First-principles data

B2GP-PLYP-D3(BJ)//ωB97X-D3(BJ) run on I⁻ formation from gaseous CClI2 by electron-induced ion-pair dissociation, leaving CClI⁺ (remark: not checked against measurements) finished: Eth (thermochemical, 0 K) = 7.39 eV
r²SCAN+rVV10 + harmonic transition-state theory on rescaled r²SCAN geometries and vibrations run on cubic Pd (Fm-3m), chlorine hopping between interstitial positions, p(HCl) = p(H2) = 1 bar, assuming a dilute solution and no compound formation (remark: not checked against measurements; run without spin, though r2SCAN would give the crystal moments) finished: log₁₀[Φ/(atoms m⁻¹ s⁻¹)] at 100 °C = -42.4, log₁₀[Φ/(atoms m⁻¹ s⁻¹)] at 400 °C = -15.8, log₁₀[Φ/(atoms m⁻¹ s⁻¹)] at 800 °C = -3.4
LAK on r²SCAN geometries run on amorphous In-Ga-Zn oxide (In:Ga:Zn = 2:3:1), O atom (bonded to 2 In and 1 Ga; 3.54 Å from the defect) at interstitial H (charge -1; as a hydroxyl; nearest metals Ga at 2.5 Å, Ga at 2.7 Å, In at 2.8 Å, In at 3.0 Å and Ga at 3.2 Å) (remark: such values missed their lab check; a learned potential made the glass; it may ionize in a larger cell; metals trap two of the electrons, and in HSE06 such forms are almost never as stable as charge +1) finished: ¹⁷O quadrupolar coupling constant C_Q = 5.02 MHz
ωB97X-D3(BJ) run on gaseous TiMeCl2⁻, triplet, anion of: dichloro(methyl)titanium finished: Ti Hirshfeld charge = 0.17 e, Hirshfeld (stockholder) charge of the coordinated methyl group = -0.37 e, least positive chlorine partial atomic charge (Hirshfeld) = -0.42 e, Hirshfeld charge of the most positive chlorine atom = -0.39 e, Hirshfeld spin population on the Ti atom = 1.88, Hirshfeld spin population on the methyl ligand = 0.05
RPBE run on single Nb adatom on uncoated TiN(100), without surface reaction (remark: the same calculation in r2SCAN+rVV10 missed its lab check) finished: adatom binding energy Eb, free-atom reference (positive = bound) = 2.84 eV
harmonic transition-state theory on RPBE//rev-vdW-DF2 run on bond scission of adsorbed CHC(O)CHC(C)O that gives CC(O)CHC(C)O* and H* on molybdenum (111) finished: log₁₀ of the forward rate constant kf (s⁻¹) at 200 °C = 3.7, log₁₀ of the forward rate constant kf (s⁻¹) at 300 °C = 5.4, log₁₀ of the forward rate constant kf (s⁻¹) at 400 °C = 6.6, log10 of the reverse rate coefficient in s⁻¹ per surface site at 300 °C, for unit coverages of the reacting species = 6.6
r2SCAN run on a-InGaZnO4 at a low density of 5.24 g/cm³, In atom (with a share of the trapped electrons; neighbours O at 2.05, 2.16 and 2.30 Å; nearest metal In at 2.76 Å; 2.13 Å from the defect) at an O vacancy (charge 0; the missing O was bonded to 2 In and 2 Zn; nearest metals In at 2.1 Å, In at 2.1 Å, Zn at 2.5 Å, Zn at 2.6 Å and Ga at 3.7 Å) (remark: not checked against measurements; a learned potential made the glass; includes a lasting rearrangement of the glass; with the core hole its sign may differ) finished: initial-state indium 1s core-electron binding energy minus its mean value in the film without defects = 0.93 eV, initial-state contribution to the In 1s binding energy shift, referenced to the same atom with no defect present = -0.19 eV
PBEsol on rescaled r²SCAN geometries run on tetragonal TaP (I4_1md), freestanding (112) thin film (t = 0.43 nm), asymmetric slab of 4 atomic layers, Ta-terminated top surface, T = 300 K, transport along [11-1] (remark: not checked against measurements; very sensitive to the Fermi level) finished: Sharvin conductance per unit width with EF shifted by -0.2 eV = 3.43 G₀/nm, Sharvin conductance per unit width with EF shifted by -0.1 eV = 1.37 G₀/nm, Sharvin conductance per unit width with EF shifted by +0.1 eV = 1.48 G₀/nm, Sharvin conductance per unit width with EF shifted by +0.2 eV = 2.68 G₀/nm
optB88-vdW//r²SCAN+rVV10 run on bare (0001) face of ruthenium, reaction AlMe3 → AlMe2* + Me* (AlMe3 = trimethylaluminium) at a full inhibitor layer of (dimethylamino)trimethylsilane (bound by SiMe3(NMe2) → SiC5H14N* + ½ H2; 1.9 per nm²), less one molecule per cell,, cell footprint 1.57 nm² (remark: not checked against measurements; from a constrained structure, not a true saddle) finished: saddle-point energy relative to the isolated reactants = -1.82 eV
PBEsol on HSE06 geometries run on SiO2/Si0.5Ge0.5(001) with the substrate at its relaxed lattice constant, mean line of the regular Ge atoms inside the Si0.5Ge0.5 in a stack (remark: one small model of the interface; the alloy is an ordered stand-in) finished: atom-to-atom standard deviation σ of the Ge 2p chemical shift (initial state) = 0.03 eV
transition-state theory on r²SCAN+rVV10 run on amorphous Al2O3 with 7.2 OH per nm², carrying the product of O-H* + Mo(NtBu)2(NMe2)2 → O-Mo(NtBu)2(NMe2)* + HNMe2, reaction Mo(NtBu)2(NMe2)* + H2 → MoH(NtBu)(NHtBu)(NMe2)*, 2.22 nm² cell, gas at 10 Pa (remark: not checked against measurements; one patch of a glass that a learned potential made; the precursor's own reaction is doubtful; the slab has a lower form; with estimated vibrations) finished: log10(A / s⁻¹) for the reaction from the adsorbed state at 250 °C = 10.5, log k (base 10, k in s⁻¹) for the surface reaction from the adsorbed state at 250 °C = -4.4
PBEsol ΔSCF on r²SCAN geometries run on beta-Si3N4 (P6_3/m), silicon interstitial (Si_i), charge +2, atom: Si with 4 N at 2.06 to 2.52 Å and 1 Si at 2.62 Å, part of the defect (remark: such values missed their lab check; the frozen core may make Si's shifts 10 to 20% too large; less sure, as charge may have moved towards the hole) finished: Si 2p core-level binding energy shift from the defect-free crystal = 1.29 eV
r²SCAN-D4//ωB97X-D3(BJ) run on gas-phase dissociative electron attachment e⁻ + VCl3(NHMe) → VCl2(NHMe)⁻ + Cl (remark: not checked against measurements) finished: Eth (thermochemical, 0 K) = 2.16 eV
r²SCAN ΔSCF on r²SCAN+rVV10 geometries run on amorphous Si2N2O with 1.7 NH2, 3.4 OH and 3.4 NH per nm², O atom (in C2H4O; bonded to C, and to Si of the surface) of reacted MeCHO (turned into C2H6NO (with NH2 from the slab, on Si)), coverage = 0.85/nm2 (remark: not checked against measurements; one small patch, and a learned potential made the glass; the surface is metastable, as it has a lower form; other products may be lower) finished: core-level O 1s binding-energy shift (relative to O bonded to C in gaseous MeCHO) = -1.25 eV, initial-state part of the O 1s shift (relative to O bonded to C in gaseous MeCHO) = 0.36 eV, final-state (screening) part of the O 1s shift (relative to O bonded to C in gaseous MeCHO) = -1.61 eV
scalar-relativistic r²SCAN run on neutral Ca atom interacting with a neutral In atom in vacuum, lowest electronic state located, positive if the negative end points away from In finished: dipole moment at R = 1.2 Å = -5.30 D, dipole moment at R = 1.3 Å = -7.59 D, dipole moment at R = 1.4 Å = -7.73 D, dipole moment at R = 1.5 Å = -2.18 D, dipole moment at R = 1.6 Å = -2.17 D, dipole moment at R = 1.8 Å = -2.07 D
r²SCAN on HSE06 geometries run on low quartz (SiO2), boron incorporated on the silicon sublattice adjacent to nitrogen incorporated on the oxygen sublattice (BSi–NO), charge +1, spin 1/2, about C1 symmetry, nucleus: O with 2 Si at 1.60 to 1.64 Å, 2.88 Å from the atom with the most spin finished: quadrupolar coupling constant χ of oxygen-17 = -5.68 MHz, ∫(ρ↑ − ρ↓) dV over the atom's Voronoi cell = 0.008 electrons
PBEsol on r²SCAN geometries run on an extra Y atom in amorphous Ta4N5, relaxed from the largest voids, mean over sites (remark: the same calculation in r2SCAN missed its lab check; a learned potential made the glass; the glass settled further at some sites; single hops understate the barrier to diffusion) finished: energy barrier of the most facile single hop = 2.16 eV, E_sol at the TS of the minimum-barrier hop (vs. bulk Y) = -0.13 eV
r²SCAN ΔSCF on r²SCAN+rVV10 geometries run on bare W(110), O atom (bonded to H and C, and to W of the surface) of intact adsorbed acetic acid, coverage 0.88 per nm² (remark: its lab check passed, but had no case like this; at best metastable, as a reacted form is lower) finished: EB(O 1s) (EF = 0, calibrated to one experimental line) = 533.34 eV
ωB97M-V//r²SCAN+rVV10 run on ZrCl4 adsorbed on bare Si0.5Ge0.5(100), with buckled dimers (p(2×2)), coverage 0.82 per nm², intact (remark: the same calculation in r2SCAN+rVV10 missed its lab check; one random arrangement of the alloy) finished: adsorption energy E_ads (negative = exothermic) = -1.75 eV
PBEsol with spin–orbit coupling + Boltzmann transport run on fluorite PtAl2(110) with one adsorbed F atom per cell, 148 Å² surface cell (remark: the same calculation in r2SCAN missed its lab check on pure metals) finished: 1 − p, with p the Fuchs specularity parameter (0 for specular reflection) = 0.434, Δρ·d per surface, thick-film limit, averaged over current directions = 6.70 μΩ cm nm, surface-scattering contribution to the resistivity–thickness product per surface, thick-film limit, current along [1-10] = 5.65 μΩ cm nm, surface-scattering contribution to the resistivity–thickness product per surface, thick-film limit, current along [001] = 7.75 μΩ cm nm, defect cross-section for diffuse scattering = 13.5 Å², rise in ρd above the clean-surface value, normalised to one defect per nm² = 2.08 μΩ cm nm
HSE06+rVV10 on r²SCAN+rVV10 geometries run on isolated Pt atom on a suspended pristine 1T-ZrS2 monolayer (remark: not checked against measurements; may not be converged) finished: activation energy for penetration of the sheet from the site where it lands = 2.36 eV
r2SCAN run on amorphous mixed oxide of indium, gallium and zinc in the atomic proportions 1:1:2, Ga atom (with a share of the trapped electrons; neighbours O at 1.86, 1.92 and 1.96 Å; nearest metal Zn at 2.57 Å; 1.54 Å from the defect) at an O vacancy (charge 0; the missing O was bonded to 1 Ga and 2 Zn; nearest metals Ga at 1.5 Å, Zn at 1.6 Å, Zn at 2.0 Å, Zn at 3.5 Å and Zn at 3.6 Å) (remark: such values missed their lab check; a learned potential made the glass) finished: C_Q (e²qQ/h) of ⁷¹Ga = -20.7 MHz, η (EFG) = 0.49
PBEsol + Boltzmann transport with a constant mean free path run on Nb2CAs MAX phase, after r2SCAN structural relaxation (remark: the same calculation in r2SCAN missed its lab check) finished: apparent carrier concentration from the magnitude of the mean Hall coefficient at 295 K = 6.41 ×10²² cm⁻³, Hall mobility per nm of mean free path at 295 K = 0.777 cm² V⁻¹ s⁻¹
RPBE//rev-vdW-DF2 run on MgCu2-type ScAl2 (remark: not checked against measurements) finished: ΔfG at T = 200 °C within the harmonic approximation = -0.455 eV atom⁻¹, ΔfG at T = 300 °C within the harmonic approximation = -0.450 eV atom⁻¹, ΔfG at T = 400 °C within the harmonic approximation = -0.445 eV atom⁻¹